Simulation summary

AgGa5S8 in P-4, tetragonal
functional: hybrid DFT (HSE06)
theoretical bandgap: 2.23 eV

RaBa3SrO(O2)4 in P4/nmm, (001) surface
functional: HSE06, as a correction to r2SCAN
HSE06 electron affinity: 1.33 eV